Calculations on In₂AlN₂P (space group #156) with PET-OMAD-S (machine-learned potential) yield an elastic constant C44 of 29.47 GPa, a polycrystalline Poisson's ratio ν (Hill average) of 0.345, a Vickers hardness (empirical model) of 5.666 GPa, a polycrystalline longitudinal sound velocity of 5.510 km s⁻¹, a polycrystalline shear wave velocity of 2.679 km s⁻¹ and an elastic Debye temperature θD of 350.6 K.

Calculations on ordered TaW₀.₅Mo₂.₅ (space group #139) with PET-MAD-S 1.6 (machine-learned potential) yield an elastic constant C44 of 89.53 GPa, a polycrystalline Poisson's ratio ν (Hill average) of 0.280, a polycrystalline longitudinal sound velocity of 4.925 km s⁻¹, a polycrystalline shear wave velocity of 2.721 km s⁻¹ and an elastic Debye temperature θD of 356.3 K.

With MACE-MPA-0 (machine-learned potential), we obtain for Mo₃Rh₂Cu₃ (space group #155) an elastic constant C44 of 79.28 GPa, a polycrystalline Poisson's ratio ν (Hill average) of 0.355, a polycrystalline longitudinal sound velocity of 5.649 km s⁻¹, a polycrystalline shear wave velocity of 2.680 km s⁻¹ and an elastic Debye temperature θD of 370.1 K.

With DFT (PBEsol), we obtain for Ba₂Ag₂ZnO₂Te₂ (space group #139) an elastic constant C44 of 33.11 GPa, a polycrystalline Poisson's ratio ν (Hill average) of 0.297, a polycrystalline longitudinal sound velocity of 3.745 km s⁻¹, a polycrystalline shear wave velocity of 2.011 km s⁻¹ and an elastic Debye temperature θD of 241.3 K.

With MACE-MPA-0 (machine-learned potential), we obtain for Nb₂Ir₂In (space group #127) an elastic constant C44 of 77.92 GPa and a polycrystalline Poisson's ratio ν (Hill average) of 0.360.

With HSE06 hybrid DFT, we obtain for Sc4Ag2LiAl (space group R-3m) (remark: doubtful: differences from other cells or methods may come from unequal k-meshes, smearings or other settings) an elastic constant C44 of 33.99 GPa.

Calculations on Nb₂Sn (space group #139) with PET-MAD-S 1.6 (machine-learned potential) yield an elastic constant C44 of 69.83 GPa, a polycrystalline Poisson's ratio ν (Hill average) of 0.305, a polycrystalline longitudinal sound velocity of 5.199 km s⁻¹, a polycrystalline shear wave velocity of 2.753 km s⁻¹ and an elastic Debye temperature θD of 341.1 K.

With SevenNet-l3i5 (machine-learned potential), we obtain for TiW₂Mn (space group #129) an elastic constant C44 of 55.71 GPa, a polycrystalline Poisson's ratio ν (Hill average) of 0.392, a polycrystalline longitudinal sound velocity of 4.642 km s⁻¹, a polycrystalline shear wave velocity of 1.959 km s⁻¹ and an elastic Debye temperature θD of 268.1 K.

With SevenNet-l3i5 (machine-learned potential), we obtain for Zr₃CrAl₃Si₂ (space group #189) an elastic constant C44 of 72.74 GPa, a polycrystalline Poisson's ratio ν (Hill average) of 0.323, a polycrystalline longitudinal sound velocity of 6.202 km s⁻¹, a polycrystalline shear wave velocity of 3.171 km s⁻¹ and an elastic Debye temperature θD of 411.6 K.

Calculations on CsLaOTe (space group #160) with SevenNet-0 (machine-learned potential) yield an elastic constant C44 of 11.24 GPa, a polycrystalline Poisson's ratio ν (Hill average) of 0.327, a polycrystalline longitudinal sound velocity of 3.003 km s⁻¹, a polycrystalline shear wave velocity of 1.523 km s⁻¹ and an elastic Debye temperature θD of 160.4 K.

Calculations on Mg2Cd5Se2Te5 (space group R3m) with PET-OMat-S (machine-learned potential) yield an elastic constant C44 of 12.19 GPa, a polycrystalline Poisson's ratio ν (Hill average) of 0.333, a polycrystalline longitudinal sound velocity of 3.335 km s⁻¹, a polycrystalline shear wave velocity of 1.670 km s⁻¹ and an elastic Debye temperature θD of 172.7 K.

With PET-OMAD-S (machine-learned potential), we obtain for BaAg2Ga3 (space group P6/mmm) an elastic constant C44 of 30.22 GPa, a polycrystalline Poisson's ratio ν (Hill average) of 0.286, a polycrystalline longitudinal sound velocity of 3.677 km s⁻¹, a polycrystalline shear wave velocity of 2.014 km s⁻¹ and an elastic Debye temperature θD of 243.7 K.